According to LDA, BaSrTi2O6 (space group Fm-3m) (remark: doubtful: it includes the strain energy of another functional's geometry) has an enthalpy of mixing ΔH_mix from the I4/mcm end members SrTiO3 and BaTiO3 of 7.948 meV atom⁻¹.